At the r2SCAN+D3(BJ)-ATM level, Sn2GeSiO8 [C2] (remark: doubtful: it includes the strain energy of another functional's geometry) shows a formation energy per atom of -1.9 eV per atom.
According to r2SCAN, KAu4Ge2 [I4/mcm] (remark: doubtful: it includes the strain energy of another functional's geometry) has a formation energy per atom of -0.1 eV per atom.